Calculations on the barium mercury antimonide Ba3Hg3Sb4 in No. 220 with r2SCAN meta-GGA yield a V/N of 32.5 Å³/atom.

Calculations on GeSi8As7 in No. 10 with r2SCAN meta-GGA yield a V/N of 24.4 Å³/atom.